GLLB-SC gives AlSb (at 1 GPa) a calculated E_g^dir of 2.718 eV. Experimentally, AlSb (F-43m) at ambient pressure has a smallest direct gap of 2.2 eV.

r2SCAN+D3(BJ) predicts that Pt₂Rb₃KH₄ (P4̄m2, tetragonal) (-1.6% uniaxial strain along [100]) has a calculated E_g^dir of 2.164 eV.

N12-SX gives Ca2IrH5 (I4mm) a calculated E_g^dir of 1.643 eV and a hole effective mass m_h* harmonically averaged over directions of 1.060 m_e.

HSE06+D3 predicts that InSe (C2/m, monoclinic) (-4.5% uniaxial strain along [001]) has a calculated E_g^dir of 1.996 eV, an elastic strain energy of 1.231 meV atom⁻¹ and an applied uniaxial stress (σ > 0 for tension) of -0.366 GPa. When unstrained InSe (hexagonal layered) is measured, the smallest direct gap is 1.4 eV.

DFT-HSE06 predicts that BiScO₄ (C2/c, monoclinic) has a calculated E_g^dir of 2.594 eV.

r2SCAN0 gives Sb₂O₂Se (I4/mmm, tetragonal) a calculated E_g^dir of 2.391 eV.

DFT (LDA) gives ZrGeO₄ (I4₁/a, tetragonal) a calculated E_g^dir of 3.954 eV.

DFT-HSE06 predicts that AlGaScN₃ (Imm2, orthorhombic) (-3% biaxial strain in the (001) plane) has a calculated E_g^dir of 2.834 eV.

DFT-PBEsol gives Bi₂BeCs₄ (R3̄m, rhombohedral) a calculated E_g^dir of 0.901 eV.

evGW@r2SCAN predicts that SrO2 (Cmcm) (+0.75% uniaxial strain along [001]) has a calculated E_g^dir of 6.818 eV.

v2-sregTM predicts that Y₂O₂Te (I4/mmm, tetragonal) (on the lattice of La2O2Te) has a calculated E_g^dir of 2.119 eV.

DFT-PBEsol gives Na₃SbSe₄ (I4̄2m, tetragonal) a calculated E_g^dir of 1.632 eV.